Calculated properties

InGaZnO₄ (amorphous, quench rate = 270 K/ps), Zn atom (bonded to 4 O; to 5 O without the defect; 2.53 Å from the defect) at an O vacancy (charge 0; the missing O was bonded to 1 In, 1 Ga and 1 Zn; nearest metals Ga at 1.6 Å, In at 2.4 Å, Zn at 2.5 Å, Zn at 2.8 Å and In at 3.0 Å) / HSE06 on r²SCAN geometries (remark: such values missed their lab check; a learned potential made the glass; it may ionize in a larger cell) / quadrupole coupling C_Q of ⁶⁷Zn: 41.6 MHz